Computed values

Within PBEsol, a (100) slab of D022 TaAl₃ (3.9 Å film) is found to have a near-Fermi-level density of states (DOS, window half-width ≈ 0.2 eV) of 1.010 states/eV per atom.
Within PBE, CoAl (Pmmn) is found to have a near-Fermi-level density of states (DOS, window half-width ≈ 0.2 eV) of 0.879 states/eV per atom, an average v_F of 2.101 10⁵ m/s, a near-E_F spin polarization of -13.91 % and a maximum site-projected spin moment of 0.145 Bohr magnetons.
The (010) surface of HfZrSi2 (P21/m) (7.6 Å film) was studied in PBE (remark: doubtful), where its near-Fermi-level density of states (DOS, window half-width ≈ 0.2 eV) equals 0.451 states/eV per atom.
TiPdSi2 (P21/m) was studied in PW91, where its near-Fermi-level density of states (DOS, window half-width ≈ 0.2 eV) equals 0.330 states/eV per atom.
hcp Ir (P63/mmc) was studied in PBE, where its near-Fermi-level density of states (DOS, window half-width ≈ 0.2 eV) equals 1.230 states/eV per atom.
A (110) slab of Ti₂CN (P4/mmm) (8.5 Å film) was studied in PBE, where its near-Fermi-level density of states (DOS, window half-width ≈ 0.2 eV) equals 0.247 states/eV per atom.
Within RPBE, a two-dimensional crystal of HfSnSe₄ (P2/m) (1 layer) (remark: doubtful: the average over energy may be far from the value at the Fermi level itself, and can even change the other way) is found to have a near-Fermi-level density of states (DOS, window half-width ≈ 0.2 eV) of 0.196 states/eV per atom.
A (100) slab of BaFe₂PAs (I4mm) (5.8 Å film) was studied in r2SCAN (remark: doubtful), where its near-Fermi-level density of states (DOS, window half-width ≈ 0.2 eV) equals 1.002 states/eV per atom.
Within PBE+D2, the (010) surface of NaCd (Pmmn) (13.1 Å film) (remark: doubtful) is found to have a near-Fermi-level density of states (DOS, window half-width ≈ 0.2 eV) of 0.291 states/eV per atom.
A (100) slab of LiMnAs (P4/nmm) (3.8 Å film) was studied in PBEsol (remark: not the ground state), where its near-Fermi-level density of states (DOS, window half-width ≈ 0.2 eV) equals 0.676 states/eV per atom, its near-E_F spin polarization equals -26.84 % and its maximum site-projected spin moment equals 3.003 Bohr magnetons.
CoFe (Cmmm) was studied in PBEsol, where its near-Fermi-level density of states (DOS, window half-width ≈ 0.2 eV) equals 0.856 states/eV per atom, its near-E_F spin polarization equals -63.66 % and its maximum site-projected spin moment equals 2.598 Bohr magnetons. Experiment gives Fe0.5Co0.5 (alloy) an ordered moment of 2.9 μB (for Fe, neutron diffraction).
The (001) surface of NiSi (Pmmn) (18.7 Å film) was studied in RPBE, where its near-Fermi-level density of states (DOS, window half-width ≈ 0.2 eV) equals 0.391 states/eV per atom.
Within revPBE, a (010) slab of ordered TiSi₀.₅Ge₀.₅ (Cmmm) (8.6 Å film) is found to have a near-Fermi-level density of states (DOS, window half-width ≈ 0.2 eV) of 0.735 states/eV per atom.
Within PBE, TiVO₄ (Cmmm) is found to have a near-Fermi-level density of states (DOS, window half-width ≈ 0.2 eV) of 0.465 states/eV per atom, a near-E_F spin polarization of 99.72 % and a maximum site-projected spin moment of 0.934 Bohr magnetons.
Within PBE, a (001)-cut slab of NiGe (about 12 Å thick, with Si for the outermost Ge) is found to have a near-Fermi-level density of states (DOS, window half-width ≈ 0.2 eV) of 0.424 states/eV per atom.
Within PW91, a (001) film of TiSi2 (about 7 Å thick) is found to have a near-Fermi-level density of states (DOS, window half-width ≈ 0.2 eV) of 0.454 states/eV per atom.
NiAl₃ (C2/m) was studied in PBEsol, where its near-Fermi-level density of states (DOS, window half-width ≈ 0.2 eV) equals 0.465 states/eV per atom.
Within LDA, a (100) slab of ScNbB₂ (Pmn2₁) (9.5 Å film) is found to have a near-Fermi-level density of states (DOS, window half-width ≈ 0.2 eV) of 0.600 states/eV per atom.
Within vdW-DF-cx, the (110) surface of Ti2GaAl (Pmmm) (11.6 Å film) is found to have a near-Fermi-level density of states (DOS, window half-width ≈ 0.2 eV) of 1.083 states/eV per atom.
Within r2SCAN, a (0001) slab of hcp Zn (P6₃/mmc) (21.6 Å film) is found to have a near-Fermi-level density of states (DOS, window half-width ≈ 0.2 eV) of 0.171 states/eV per atom.
A (0001)-cut slab of K (about 8 Å thick, with Cs for the outermost K) was studied in r2SCAN+D3(BJ), where its near-Fermi-level density of states (DOS, window half-width ≈ 0.2 eV) equals 1.226 states/eV per atom.
The (001) surface of AgCu2Sn (Cmcm) (6.6 Å film) was studied in r2SCAN (remark: doubtful), where its near-Fermi-level density of states (DOS, window half-width ≈ 0.2 eV) equals 0.392 states/eV per atom.
A (010) slab of Mg₃Cu₅ (Amm2) (17.9 Å film) was studied in PBEsol (remark: doubtful: the k-mesh, or the interpolation on it, may be too coarse), where its near-Fermi-level density of states (DOS, window half-width ≈ 0.2 eV) equals 0.347 states/eV per atom.
Heusler Co₂FeGe (Fm3̄m) was studied in PBEsol (remark: doubtful), where its near-Fermi-level density of states (DOS, window half-width ≈ 0.2 eV) equals 0.893 states/eV per atom and its near-E_F spin polarization equals -56.55 %.